HSE06 gives In-site vanadium in bixbyite indium oxide (spin-1 defect with charge 0, at the indium site surrounded by 6 oxygen atoms at an average of 2.19 Å, symmetry close to C2) a combined contribution of all indium atoms to the net spin magnetisation of 0.03 electrons, a combined contribution of all oxygen atoms to the net spin magnetisation of 0.08 electrons and a combined contribution of all vanadium atoms to the net spin magnetisation of 1.89 electrons.

PBEsol on HSE06 geometries gives a P-on-In antisite defect in zinc-blende indium phosphide (charge state +1, total spin 1/2, approximate point group C3v) (remark: its structure isn't quite that of the measured centre) a combined contribution of all indium atoms to the net spin magnetisation of 0.17 electrons and a combined contribution of all phosphorus atoms to the net spin magnetisation of 0.83 electrons.